First-principles data

Q: What does PBE0-D3(BJ) on r²SCAN+rVV10 geometries give for one H2O molecule in amorphous SiBCN network in which 8% of the atoms are hydrogen (simulation cell Si28B24N54C8H10) (at one cell's lowest site, centred 1.89 Å from the nearest atom of the undisturbed glass, closest contact O to B 1.59 Å) (remark: not checked against measurements; the glass is a bond-switching model; for the intact gas, which may also react with the glass)?
A: The solution energy (from the free gas, negative if bound) is -0.77 eV.

Q: What does PBEsol on r²SCAN geometries give for Cu interstitial in a-TiO2 (charge +1, Fermi level at mid-gap, mean over cells' lowest sites) (remark: not checked against measurements; a learned potential made the glass)?
A: The solution energy (against bulk Cu) is -0.21 eV and the solution energy (against a free Cu atom) is -4.29 eV.

Q: What does r²SCAN on r²SCAN+rVV10 geometries give for one H2 molecule in organosilicate glass (SiCOH) with one methyl group to each Si (modelled as Si22C22O33H66) (at one cell's lowest site, centred 2.7 Å from the nearest atom of the undisturbed glass, closest contact H to H 2.46 Å) (remark: not checked against measurements; the glass is a bond-switching model)?
A: The solution energy (from the free gas, negative if bound) is -0.04 eV.

Task: estimate the r²SCAN+rVV10 on rescaled r²SCAN geometries result for fluorine trapped by the nickel vacancy in NiSi (Pnma) (F next to 2 Si, including the vacancy's formation, F taken from HF with release of H2, removed Ni referred to the pure element) (remark: not checked against measurements).
Answer: solution energy (without zero-point energy) 3.57 eV and solution energy (with zero-point energy from r2SCAN) 3.51 eV